{"formula": "bixbyite In2O3", "sg": "Ia-3", "case": "Tc on In's site, on the In site with 6 O neighbours at a mean 2.18 Å, net spin 2 μB at charge +2 and 3 μB at charge +1, in a metastable form at charge +2", "xc": "DD-r2SCAN", "remark": "the host also self-traps holes; such barriers missed their lab check, and real ones can be far lower", "Marcus capture barrier (hole capture at charge +1) [eV]": 0.01}
{"formula": "diamond cubic Si", "case": "chromium–boron defect pair (Crᵢ–B(Si)), M_tot = 4 μ_B at q = +1, M_tot = 5 μ_B at q = 0", "xc": "DD-r2SCAN", "remark": "such barriers missed their lab check, and real ones can be far lower", "Marcus capture barrier (hole capture at charge 0) [eV]": 0.02}
{"formula": "low quartz (SiO₂)", "case": "boron in an interstitial position (Bᵢ), total magnetic moment 1 μB for q = 0 and 0 μB for q = -1, metastable configuration at q = 0", "xc": "HISS", "remark": "one charge is never the lowest (negative U); one vibration describes it poorly; such barriers missed their lab check, and real ones can be far lower", "Marcus capture barrier (hole capture at charge -1) [eV]": 1.29}
{"formula": "baddeleyite (ZrO₂)", "case": "nitrogen on the oxygen site (N(O)), O site in a shell of 3 Zr, mean radius 2.09 Å, charge states +2 and +1 with net moments of 1 μB and 0 μB respectively, the +1 state being metastable", "xc": "DD-r2SCAN", "remark": "it has rearranged away from the named sites; one charge is never the lowest (negative U); the host also self-traps holes; such barriers missed their lab check, and real ones can be far lower", "Marcus capture barrier (hole capture at charge +1) [eV]": 0.18}
{"formula": "wurtzite GaN", "sg": "#186", "case": "manganese–germanium defect pair (Mn(Ga)–Ge(Ga)), M_tot = 3 μ_B at q = +2, M_tot = 4 μ_B at q = +1", "xc": "HSE", "remark": "the pair isn't bound at some charges; such barriers missed their lab check, and real ones can be far lower", "Marcus capture barrier (electron capture at charge +2) [eV]": 1.69, "classical capture barrier from the configuration-coordinate curves (hole capture at charge +1) [eV]": 0.01, "Marcus capture barrier (hole capture at charge +1) [eV]": 0.02}
{"formula": "cubic Y₂O₃", "case": "nickel on the yttrium site (Ni(Y)), Y site, CN = 6 (O), d_avg = 2.28 Å, M = 1 μB (q = 0), 2 μB (q = -1)", "xc": "HSE", "remark": "from an extrapolated curve; such barriers missed their lab check, and real ones can be far lower", "Marcus capture barrier (electron capture at charge 0) [eV]": 1.78}
{"formula": "alpha-Al₂O₃", "case": "silver on the aluminum site (Ag(Al)), M_tot = 1 μ_B at q = -1, M_tot = 0 μ_B at q = -2", "xc": "DD-r2SCAN", "remark": "such barriers missed their lab check, and real ones can be far lower", "Marcus capture barrier (electron capture at charge -1) [eV]": 2.38, "Marcus capture barrier (hole capture at charge -2) [eV]": 1.49}
{"formula": "4H-SiC", "sg": "#186", "case": "fluorine–carbon defect pair (Fᵢ–C(Si)), h configuration on the Si sublattice, M(q = +1) = 0 μ_B, M(q = 0) = 1 μ_B", "xc": "HISS", "remark": "one charge is never the lowest (negative U); such barriers missed their lab check, and real ones can be far lower", "Marcus capture barrier (electron capture at charge +1) [eV]": 0.25, "classical capture barrier from the configuration-coordinate curves (hole capture at charge 0) [eV]": 1.04, "Marcus capture barrier (hole capture at charge 0) [eV]": 0.63}
{"formula": "periclase (MgO)", "case": "vanadium on the magnesium site, M_tot = 1 μ_B at q = +2, M_tot = 2 μ_B at q = +1", "xc": "HISS", "remark": "the carrier changes its orbital on the way; such barriers missed their lab check, and real ones can be far lower", "Marcus capture barrier (hole capture at charge +1) [eV]": 0.07}
{"formula": "rutile (TiO₂)", "case": "titanium vacancy (V(Ti)), M_tot = 1 μ_B at q = -3, M_tot = 0 μ_B at q = -4", "xc": "DD-r2SCAN", "remark": "one charge is never the lowest (negative U); depends on the cell's size; from an extrapolated curve; such barriers missed their lab check, and real ones can be far lower", "Marcus capture barrier (electron capture at charge -3) [eV]": 0.46}